Calculated properties

gas-phase dissociative ionization e⁻ + HfCpMe → HfMe⁺ + Cp + 2 e⁻
functional: r2SCAN-D4//ωB97X-D3(BJ)
remark: not checked against measurements
minimum energy thermochemically required for the reaction at 0 K: 10.67 eV

Mo (Im-3m), 1/2⟨111⟩ screw dislocation with an He interstitial, b = 1/2⟨111⟩, line direction ⟨111⟩, defect spacing of 8.1 Å along the line
functional: r2SCAN on PBEsol geometries
remark: this method missed its lab check in other metals
segregation energy to the dislocation, sign chosen so that positive means attraction: 1.16 eV

amorphous Ta2O5 with 4.7 OH/nm², reaction O-H* + Hf(MeCp)2Me2 → O-Hf(MeCp)Me2* + MeCpH (Hf(MeCp)2Me2 = dimethylbis(methylcyclopentadienyl)hafnium), 1.27 nm² surface unit cell, gas-phase pressure of 10 Pa
functional: transition-state theory on optB88-vdW//r2SCAN+rVV10
remark: r2SCAN+rVV10 missed its lab check on sticking probabilities; one patch of a glass that a learned potential made; the slab has a lower form; with estimated vibrations
log10[k(250 °C)/s⁻¹] for the adsorbed precursor state reacting: 0.6

bare monoclinic-phase ZrO2 (-111) substrate, O atom (bonded to H and C, and to Zr of the surface; donating an H bond to O) of intact adsorbed acetylacetone (enol), 0.75 nm⁻² coverage
functional: PBEsol ΔSCF on r2SCAN+rVV10 geometries
remark: not checked against measurements; at best metastable, as a reacted form is lower
core-level O 1s binding-energy shift (relative to O bonded to H and C in gaseous Hacac): -0.89 eV

[WO2(C2H4NO2)(C2H5NO2)(OH)](aq), distorted octahedral, singlet, ligand bound by 1 amine N and 2 carboxyl O, protonated at amine N; ligand, in any protonation state: glycinate
functional: B3LYP-D4/C-PCM with no outer waters
highest harmonic frequency: 3776 cm-1

organosilicate glass (SiCOH) with one methyl group to each Si (modelled as Si22C22O33H66), reaction Si-O + HBr → Si-Br + H-O of one molecule with one Si-O bond, at one 1.63 Å bond picked as typical, with the attacked Si bonded to 3 O and 1 C, and the leaving O to 2 Si at an angle of 133° to the bond
functional: r2SCAN+rVV10
remark: the glass is a bond-switching model; rough, as the saddle's unstable mode wasn't resolved
ΔZPE‡ relative to the separated gas molecule and glass host: 0.12 eV

wurtzite AlN with Y on 8.33% of the cation sites, (0001) film at 0% biaxial strain, one quasi-random Al44Y4N48 cell
functional: DFT-r2SCAN
remark: the same calculation in r2SCAN+rVV10 missed its lab check
kt2 (electromechanical coupling): 8.4 %

gas-phase reaction TiBr4 + SiH4 → TiHBr3 + SiH3Br
functional: CCSD(T)//PBE0-D3(BJ)
remark: not checked against measurements
298 K reaction enthalpy: 98.0 kJ mol⁻¹

alpha-quartz SiO2 (P3221), interstitial B, in its lowest form at each charge
functional: DFT-HSE06
remark: not checked against measurements
variation in defect formation energy with Fermi level at the top of the valence band, charge state -1, isotropic volume change of -1.5%: 88 meV
variation in defect formation energy with Fermi level at the top of the valence band, charge state -1, isotropic volume change of +1.5%: -82 meV
strain-induced shift in formation energy under -2% in-plane biaxial strain on (001), q = -1, E_F = E_VBM: 274 meV
strain-induced shift in formation energy under +2% in-plane biaxial strain on (001), q = -1, E_F = E_VBM: -237 meV
change in defect formation energy at -1% strain under uniaxial stress along [100] for charge state -1, most favorable orientation, Fermi level at the VBM: 40 meV
change in defect formation energy at +1% strain under uniaxial stress along [100] for charge state -1, most favorable orientation, Fermi level at the VBM: -102 meV

the gas-phase silylation SiH2I2 + Si2H6 → SiH3SiHI2 + SiH4
functional: ωB97X-D3(BJ)
length of the reacting Si–H bond in the first reactant: 1.48 Å
MBO(Si–H) for the reacting bond in the first reactant: 0.94
Si Hirshfeld charge (first reactant): 0.24 e
bond length r(Si–Si) for the reacting bond of reactant 2: 2.33 Å
MBO(Si–Si) for the reacting bond in the second reactant: 0.95
Si Hirshfeld charge (reaction site, second reactant): 0.2 e

an intermediate of the gas-phase silylation Rh(hfac)(CO)2 + Si2H6 → Rh(SiH3)(CO)2 + SiH3OC(CF3)(CHC(CF3)(O)), singlet, whose only reacting bonds are the old Rh-O and the new Rh-Si; hfac: hexafluoroacetylacetonate
functional: PW6B95-D3(BJ)//ωB97X-D3(BJ)
remark: not checked against measurements
H(298 K) − ΣH(free reactants, 298 K): -31.1 kJ mol⁻¹

wurtzite AlN (P63mc), N on Al's site, charge +3, spin 1/2, about Cs symmetry, nucleus: Al with 4 N at 1.87 to 1.91 Å, 1.91 Å from the atom with the most spin
functional: DFT-HSE06
remark: the isotropic part lacks core polarization
isotropic ²⁷Al HFCC: -24.9 MHz
²⁷Al anisotropic hyperfine constant b (A∥ = a + 2b): 1.48 MHz

the gas-phase dissociation MgH(OEt) → MgH + OEt
functional: CCSD(T)//ωB97X-D3(BJ)
remark: not checked against measurements; a structure keeps a stray imaginary mode
bond strength (BDE, 0 K): 4.27 eV

decomposition CH2N* → HCN* + H* over MnP-structured RhSi (011), Si termination, axes b < a < c
functional: RPBE//rev-vdW-DF2
activation energy from the adsorbed reactant: 1.13 eV

a-In–Ga–Zn–O with cation ratio In:Ga:Zn = 4:2:3, Zn atom (bonded to 4 O at 1.91 to 2.02 Å), non-defective cell, melt-quench realization 1
functional: HSE06 on r2SCAN geometries
remark: such values missed their lab check; a learned potential made the glass
QCC C_Q for Zn-67: -23.7 MHz

amorphous In-Ga-Zn oxide (In:Ga:Zn = 1:3:2), O atom (bonded to 1 In, 1 Ga and 2 Zn; 3.37 Å from the defect) at an O vacancy holding one H (charge +1; as H on metal; the missing O was bonded to 1 In and 2 Ga; nearest metals Ga at 1.8 Å, In at 2.1 Å, Ga at 2.8 Å, Ga at 3.2 Å and Ga at 3.2 Å)
functional: DFT-r2SCAN
remark: not checked against measurements; a learned potential made the glass; without the cell's charged background, about 0.2 eV higher per unit of positive charge; with the core hole its sign may differ
initial-state contribution to the O 1s binding energy shift from the average over O atoms in the defect-free film: 0.57 eV
initial-state O 1s core-level shift (CLS) from the same atom's binding energy in the pristine structure: -0.11 eV

the reaction CCH2CH2CCCH2CHC* → CCH2CH2CCCHCHC* + H* on Ru(0001)
functional: harmonic transition-state theory on optB88-vdW//rev-vdW-DF2
remark: the same calculation in rev-vdW-DF2 missed its lab check on barriers
decadic logarithm of the forward rate coefficient in s⁻¹ at 200 °C: 6.2
decadic logarithm of the forward rate coefficient in s⁻¹ at 300 °C: 7.4
decadic logarithm of the forward rate coefficient in s⁻¹ at 400 °C: 8.3
log10(k_rev/s⁻¹) at 300 °C, per site at unit coverages: 5.6

reactant-side complex (gas-phase silylation, CuCl + SiH4 → Cu(SiH3) + HCl), spin singlet
functional: PW6B95-D3(BJ)//ωB97X-D3(BJ)
remark: not checked against measurements
H(298 K) − ΣH(free reactants, 298 K): -87.4 kJ mol⁻¹

gas-phase reaction SnCl4(py) → SnCl4 + pyridine, py: pyridine
functional: PBE0-D3(BJ)
d_reactant(Sn-N), leaving ligand: 2.362 Å
summed Wiberg-Mayer bond order to the departing ligand: 0.34
compliance-based force constant of the bond that breaks: 63 N/m
q_Bader(LG), reactant (LG = leaving group): 0.14 e
D_e to unrelaxed fragments: 128 kJ mol⁻¹

a-Al2O3 (7.2 F/nm²), surface Al atom (bonded to 2 O and F, and to C of the adsorbate; 0.9 Å below the adsorbate-free surface's top heavy atom) beside reacted AlMe3 (split into C2H6Al (on F) and CH3 (on Al)), 0.90 nm⁻² coverage
functional: r2SCAN on r2SCAN+rVV10 geometries
remark: one small patch, and a learned potential made the glass; the surface is metastable, as it has a lower form; other products may be lower
Bader atomic charge q(Al) in the electronic ground state: 2.42 e
Al Bader charge (core-hole state, incl. hole charge): 2.75 e

Hf_Ga + H near the interface of amorphous Al2O3 on amorphous InGa3Zn2O8, a-InGa3Zn2O8 side of interface 1, d = 2.2 Å
functional: DFT-HSE06
remark: one site in one model; not checked against measurements
H dissociation energy to interstitial H 5.5 Å into a-InGa3Zn2O8, E_F at the VBM of a-InGa3Zn2O8: -0.18 eV
binding energy versus interstitial H 5.5 Å into amorphous InGa3Zn2O8, positive if bound, E_F at the center of the a-InGa3Zn2O8 band gap: -0.18 eV
H binding energy relative to interstitial H 5.5 Å into a-InGa3Zn2O8, positive if bound, E_F at the CBM of a-InGa3Zn2O8: -0.18 eV

an isolated pair of neutral Sr and Ag atoms, lowest electronic state found
functional: scalar-relativistic r2SCAN
HOMO energy at 0.3 Å: -4.15 eV
HOMO energy at 0.35 Å: -3.01 eV
HOMO energy at 0.4 Å: -2.89 eV
HOMO energy at 0.45 Å: -3.15 eV
HOMO energy at 0.5 Å: -3.72 eV
HOMO energy at 0.6 Å: -3.21 eV

otherwise H-terminated Si(110), reaction GeCl4(g) → GeCl3* + Cl* (dissociative adsorption) at two bonded surface atoms (bare Si and bare Si), 1.25 nm² surface cell
functional: HSE06-D3(BJ)//r2SCAN+rVV10
remark: r2SCAN+rVV10 missed its lab check on barriers
surface reaction barrier from the adsorbed reactant, E_act: 0.14 eV
ΔE_TS with reactants at infinite separation as reference: -0.41 eV
activation energy for the back reaction: 2.74 eV
overall energy barrier (largest rise from any state to a later one): 0.14 eV

OH-terminated m-HfO2(-111) (terminal OH: 2.3 nm⁻², bridging OH: 2.3 nm⁻²), Zr atom (bonded to 3 N and 5 C) of intact adsorbed ZrCp(NMe2)3, 0.76 nm⁻² coverage
functional: r2SCAN on r2SCAN+rVV10 geometries
Bader atomic charge q(Zr) in the electronic ground state: 2.28 e
Zr Bader charge (core-hole state, incl. hole charge): 2.14 e
adsorbate Bader electron gain in the core-hole state (overstates charge transfer): 0.13

Si-Si bond oxidation by peracetic acid in water (Si cluster model Si(OH)3-SiH3), stepwise oxidation mechanism, 3 additional explicit waters, etchant concentration 1 mol/L
functional: LC-ωPBE-D3(BJ)/SMD//B3LYP-D4
remark: this method missed its lab check; the change with temperature is unreliable
log₁₀(k_TST/s⁻¹) per bond (80 °C, [etchant] = 1 M): -2.6

adsorbed B atom on Ir(111)
functional: rev-vdW-DF2
net charge of the adsorbed species by Bader analysis: 0.39 e
work function change upon adsorption at one adsorbate per 1.03 nm²: -0.02 eV
ω_max of the adsorbate (harmonic): 603 cm-1

Mo(110)/wz-Al0.67Sc0.33N(0001)/Mo(110) heterostructure under short-circuit conditions, 8 cation planes thick, ordered alloy with zigzag chains of the rarer cation, bcc Mo strained to fit the film, abrupt single-domain model, with 1 N added for each outermost cation at its top interface, at the bottom electrode
functional: TASK on r2SCAN+rVV10 geometries
remark: the same calculation in r2SCAN+rVV10 missed its lab check; an electrode reconstructed; includes any change in the interface's bonding
Φ_n(P away from electrode) − Φ_n(P toward electrode): -0.22 eV

unimolecular decomposition of MoFCl(g) to MoF(g) and Cl(g)
functional: CCSD(T)//ωB97X-D3(BJ)
remark: not checked against measurements
bond strength (BDE, 0 K): 4.05 eV

periodic bulk crystal of ZnF2 (P42/mnm), etch reaction ZnF2(s) + 2 pyridine(g) → ZnF2(py)2(g) (py = pyridine)
functional: HSE06-D3(BJ)//r2SCAN+rVV10
remark: only r2SCAN+rVV10 has a lab check's verdict
overall reaction energy per atom removed: 0.54 eV

Pca2₁ HfO2 with 12.5% Dy on cation sites, compensated by vacancies on 3.12% of O sites, no applied stress, one SQS realization with cell contents Hf28Dy4O62
functional: DFT (LDA)
remark: not checked against measurements
B_H: 223 GPa
Hill shear modulus, G_H: 94 GPa

a-In–Ga–Zn–O with cation ratio In:Ga:Zn = 1:1:2, O atom (bonded to 1 In, 2 Ga and 1 Zn; 2.87 Å from the defect) at interstitial H (charge -1; as a hydroxyl; nearest metals Ga at 2.5 Å, In at 2.7 Å, Ga at 2.8 Å, In at 3.0 Å and Zn at 3.1 Å)
functional: DFT-r2SCAN
remark: not checked against measurements; a learned potential made the glass; the structure isn't a minimum in HSE06; metals trap two of the electrons, and in HSE06 such forms are almost never as stable as charge +1; includes a lasting rearrangement of the glass; without the cell's charged background, about 0.2 eV higher per unit of positive charge; with the core hole its sign may differ
initial-state contribution to the O 1s binding energy shift from the average over O atoms in the defect-free film: 0.81 eV
initial-state O 1s core-level shift (CLS) from the same atom's binding energy in the pristine structure: 0.21 eV

Ga-site-doped InGaZnO4 (R3m, Ta/(Ta + Ga) = 6.25 at.%, N_Ta = 7.7×10²⁰ cm⁻³), Ga and Zn ordered into separate layers, periodic impurities in the neutral charge state, lattice vectors from r2SCAN before doping, SOC off
functional: LAK on r2SCAN geometries
remark: not checked against measurements
mean energy of the lowest Ta d level in the conduction band (above the valence band edge): 4.03 eV
bottom of the lowest Ta d level in the conduction band (above the valence band edge): 3.99 eV
top of the lowest Ta d level in the conduction band (above the valence band edge): 4.16 eV
filling of the lowest Ta d level in the conduction band: 0.0 %
share on Ta of the lowest Ta d level in the conduction band: 67 %